First-principles data

Calculations on a surface Hf atom (bonded to 6 O, and to Cl of the adsorbate; 3.1 Å below the adsorbate-free surface's top heavy atom) beside intact adsorbed Si2Cl6 on amorphous HfO2 with a surface OH density of 6.7 nm⁻² (adsorbed at an areal density of 0.84/nm²) with PBEsol ΔSCF on r2SCAN+rVV10 geometries (remark: its lab check passed, but had no case like this; one small patch, and a learned potential made the glass; its calibration, in a metal, may not carry over; at best metastable, as a reacted form is lower; less sure for a transition metal in a compound) yield a Hf 4f7/2 binding energy (referenced to the vacuum level of the adsorbate-free surface, calibrated to one measured line) of 20.67 eV.